DFT results

Si(100)-(2×1) with the dangling bond of every dimer atom saturated by one H, C atom (in C12H30HfN3; bonded to 2 H, N and C; one of 6 alike) of the adsorbed product of the step Si-H* + Hf(NEt2)4 → Si-Hf(NEt2)3* + HNEt2, adsorbate coverage of 0.85 per nm² by r2SCAN ΔSCF on r2SCAN+rVV10 geometries (remark: its lab check passed, but had no case like this; the product may have lower forms) => core-level C 1s binding energy (from the vacuum level of the adsorbate-free surface, calibrated to one measured line) 290.77 eV
reaction Rh(acac)(cod)(g) + 67/2 H2O2(g) → Rh(s) + 13 CO2(g) + 43 H2O(g), acac: acetylacetonate, cod: 1,5-cyclooctadiene by CCSD(T) with measured sublimation enthalpies => reaction enthalpy at 298 K -111.16 eV
Lu-substituted wurtzite Ga0.75Sc0.25N (16.7% cation-site substitution), σ = 0, Ga28Sc12Lu8N48 SQS (one configuration), homogeneous P reversal, wurtzite → h-BN-like → inverted wurtzite by r2SCAN+rVV10 (remark: not checked against measurements) => switching barrier 154.1 meV per formula unit, energy of the reversed state relative to the start, with the dopants left in place -1.0 meV per formula unit, spontaneous polarization (half the charge switched along c) 106.3 μC/cm²
F dopant at the O site of amorphous In-Ga-O with cation ratio In:Ga = 1:2, parent site O, CN = 3: Ga (1.83 Å), In (2.06 Å), In (2.15 Å) by HSE06 (remark: a learned potential made the glass; not checked against measurements; one site in one model) => transition level below conduction band (+1/-1) -0.03 eV
V_O near the SiO2/Si0.75Ge0.25(110) interface, Si0.75Ge0.25 strained to Si, in a-SiO2, 5.5 Å from interface 2, site bonded to 2 Si, E_F at the Si0.75Ge0.25 VBM, referenced to molecular O2 by HSE06 (remark: one site in one model; not converged with the cell's size; not checked against measurements) => formation energy (charge +2) 8.25 eV
ZrH3⁻ formation by gas-phase elimination of atomic Cl from ZrH3Cl⁻ by ωB97M-V//ωB97X-D3(BJ) (remark: not checked against measurements; a ground state's spin is unsure) => dissociation energy at 0 K 5.75 eV
substitutional Sb on one Si site 5.6 Å below the Si-terminated ZrSi2(021) surface, axes c < a < b by rev-vdW-DF2 => height of Sb above the clean surface's top atoms -5.54 Å, displacement of Sb from the lattice site 0.11 Å, distance from Sb to the nearest Si 2.63 Å, distance from Sb to the nearest Zr 2.78 Å, Bader charge of Sb -0.75 e, largest displacement of a host atom 0.47 Å
t-Hf0.5Zr0.5O2 (space group P42/nmc) co-doped with 6.25% Y and 6.25% Sc on cation sites plus 3.12% compensating V_O per O site, cell and ions relaxed to zero stress, single Hf14Zr14Y2Sc2O62 SQS cell by r2SCAN+rVV10 (remark: the tetragonal cell is distorted, and is tetragonal only on average) => effective coordination number of Y 7.8, mean bond length of Y 2.314 Å, effective coordination number of Hf 6.7, mean bond length of Hf 2.135 Å, effective coordination number of Zr 6.8, mean bond length of Zr 2.161 Å
bare Mo(110) surface, C atom (in C4H12N2Sn; bonded to 3 H and N; one of 4 alike) of reacted Sn(NMe2)4 (split into C4H12N2Sn (on Mo) and 2 × C2H6N (on Mo)), adsorbate coverage of 0.89 per nm² by r2SCAN on r2SCAN+rVV10 geometries (remark: other products may be lower; the hole is probably overscreened in this small cell; a charge-transfer final state, so the main line may lie higher) => Bader charge of C (with the core hole, counting its charge) -0.75 e, adsorbate's gain of Bader electrons with the core hole (which overstates the charge transfer) 0.78
amorphous SiO2 on amorphous InGaZnO4, Ga atom (bonded to 4 O at 1.81 to 1.93 Å; 3.2 Å from the defect's centre; 3.6 Å into the amorphous InGaZnO4 from the interface) at an O vacancy (charge +2; 1.3 Å into the amorphous InGaZnO4 from the interface) in a stack by HSE06 ΔSCF (remark: atoms' shifts narrowly missed their lab check; one small model of the interface; includes a wider rearrangement of the stack; atoms move off their sites) => core-level Ga 2p binding-energy shift (relative to the same atom without the defect) 0.64 eV
Nb (space group No. 229), Mo diffusing by the vacancy mechanism, Nb-site substitutional–vacancy pair, vacancy also on the Nb site by r²SCAN (remark: not checked against measurements) => migration barrier (in all three dimensions) 1.26 eV, top of the highest hop in which the guest moves (above the lowest guest-vacancy pair) 1.26 eV, solute-vacancy binding energy (positive if they attract) 0.10 eV
a free-standing (110) film of 10 cation layers cut from rock salt (Fm-3m) MgO, 2×2 cell, with 5 HF taken up on each face per 50 Å² cell by r2SCAN+rVV10 (remark: not checked against measurements; some molecules are loosely bound and turn easily; sensitive to the arrangement of H; the k-mesh can miss a band edge) => electron affinity (from the bulk band edge, mean of both faces) 2.15 eV
amorphous gallium zinc oxide with an atomic Ga:Zn ratio of 1:1, O atom (neighbours Zn at 1.94 Å (which has 3 O), Ga at 1.95 Å (5 O), Zn at 2.01 Å (4 O), Zn at 2.14 Å (3 O); 1.97 Å from the defect) at an O vacancy holding one H (charge 0; as H on metal; the missing O was bonded to 1 Ga and 3 Zn; nearest metals Zn at 1.7 Å, Zn at 2.0 Å, Ga at 2.2 Å, Zn at 2.3 Å and Ga at 3.3 Å) by LAK on r2SCAN geometries (remark: a learned potential made the glass; this form is never the stable one in HSE06) => net s spin on the atom (in its PAW sphere) 0.009 electrons, net p spin on the atom (in its PAW sphere) 0.076 electrons
atomic F adsorbed on bare W(110), coverage 0.88 per nm² by rev-vdW-DF2 => shortest bond from adsorbate F to surface W 2.14 Å
S substituting for Al at the coincidence interface of NiAl(110) with two sheets of graphene, one solute per 1.04 nm² of interface, 9:20 surface-cell match, rotation angle 30°, graphene under 0.8% and -1.2% in-plane strain by r2SCAN+rVV10 (remark: not checked against measurements; an idealized interface, with no sites tried inside the graphene) => segregation energy from a substitutional site in bulk NiAl (negative if bound) (most stable site) -2.03 eV
Al3Sc (space group No. 221), He hopping between interstitial positions by PBEsol + harmonic transition-state theory on rescaled r2SCAN geometries and vibrations (remark: not checked against measurements; most of the impurity would be trapped at vacancies, so a measured diffusivity would be lower) => log10 of the diffusivity in m²/s (100 °C) -18.8, log10 of the diffusivity in m²/s (400 °C) -12.8, log10 of the diffusivity in m²/s (800 °C) -10.0, activation energy of diffusion (Arrhenius slope at 400 °C) 0.99 eV, log10 of the diffusion prefactor D0 in m²/s (400 °C) -5.4
Gd- and Nb-codoped o-HfO2 (Pca2₁), Gd at 3.12% and Nb at 3.12% of the cation sublattice, zero stress, single Hf30GdNbO64 SQS, homogeneous polarization switching via Pbcm, O ions crossing the cation planes by HSE06 on r2SCAN+rVV10 geometries (remark: not checked against measurements) => switching barrier 190.9 meV per formula unit
BaTiO3(001) thin-film capacitor (polar tetragonal P4mm phase) with Rh-terminated RhAl(001) electrodes at zero bias (short circuit), 16 cation planes thick, ending in TiO2 below and BaO above, CsCl-type RhAl strained to fit the film, abrupt single-domain model, polarized toward the top interface, planes counted from the interface that the polarization points away from by r2SCAN+rVV10 (remark: not checked against measurements; the electrode is strained by up to 5.7%) => density of states at the Fermi level in cation plane 7 3.5e-05 per eV per cation, density of states at the Fermi level in cation plane 8 4.2e-07 per eV per cation, density of states at the Fermi level in cation plane 9 6.8e-06 per eV per cation, density of states at the Fermi level in cation plane 10 1.5e-07 per eV per cation, density of states at the Fermi level in cation plane 11 6.7e-05 per eV per cation, density of states at the Fermi level in cation plane 12 4.7e-06 per eV per cation
amorphous InGaZnO4 of low density (5.53 g/cm³), Zn atom (bonded to 5 O; 3.80 Å from the defect) at an O vacancy holding one H (charge +1; as H on metal; the missing O was bonded to 1 Ga and 3 Zn; nearest metals Ga at 1.9 Å, Zn at 2.1 Å, Zn at 2.7 Å, Zn at 3.3 Å and Zn at 3.4 Å) by r²SCAN (remark: such values missed their lab check; a learned potential made the glass) => quadrupole coupling C_Q of ⁶⁷Zn -27.3 MHz, field-gradient asymmetry η 0.30
the aqueous cleavage of the Ge-Si bond of GeH(SiH3)2-SiH3 (a cluster model of SiGe) by OH⁻, 3 further explicit waters, etchant at 1 mol/L, direct path with no adduct by ωB97M-V/SMD//B3LYP-D4 (remark: this method missed its lab check) => electronic energy of the reactant complex relative to the separated reactants -23.4 kJ/mol, electronic energy of the intermediate relative to the separated reactants (with the bond broken and a new group on the center) 53.6 kJ/mol, electronic energy of the second transition state relative to the separated reactants (H transfer) 77.5 kJ/mol, electronic energy of the product complex relative to the separated reactants -13.3 kJ/mol
cubic BAs (space group F-43m), interstitial Al, charge +1, no free-carrier scattering, 1e20 defects/cm³ by HSE06 (partly with r2SCAN force constants) + T-matrix and Boltzmann transport (remark: the same calculation in r2SCAN missed its lab check on dopants that give free carriers; rough, as its electronic state depends on the k-points; the force constants are rough) => mean phonon-defect scattering rate from the force-constant change alone (1.5 THz) 0.39 ns⁻¹, mean phonon-defect scattering rate from the force-constant change alone (2 THz) 1.4 ns⁻¹, mean phonon-defect scattering rate from the force-constant change alone (3 THz) 9.6 ns⁻¹, mean phonon-defect scattering rate from the force-constant change alone (4 THz) 55 ns⁻¹, mean phonon-defect scattering rate from the force-constant change alone (6 THz) 99 ns⁻¹, mean phonon-defect scattering rate from the force-constant change alone (8 THz) 100 ns⁻¹
HfZrO4 (space group No. 7), Ge hopping between interstitial positions, an ordered alloy, path: the lowest for long-range travel along one line, charge 0 by r²SCAN (remark: not checked against measurements) => migration barrier 1.36 eV
Ge(110) slab with H atoms on the remaining surface sites, band of the antisymmetric Ge-H stretch of GeH3 bonded to Ge (2 modes per cell) at the reacting site after the step GeH4(g) → GeH3* + H* (at two bonded surface atoms (bare Ge and bare Ge)), 1.4 nm² per periodic cell by r2SCAN+rVV10 (remark: the product may have lower forms) => harmonic wavenumber (intensity-weighted mean) 2134 cm-1, anharmonic wavenumber (Morse estimate) 2056 cm-1, harmonic wavenumber with D in place of H 1521 cm-1
cyclo[C(CH2CH3)(SiH3)CHCHCHCH] ring on Ni-terminated Ni2Si(100), δ phase, axes ordered b < a < c by rev-vdW-DF2 => zero-point energy change on adsorption -0.02 eV, net Bader charge on the adsorbate -0.13 e, work function change on adsorption (one adsorbate per 1.05 nm²) -0.78 eV, highest harmonic wavenumber of the adsorbate 3105 cm-1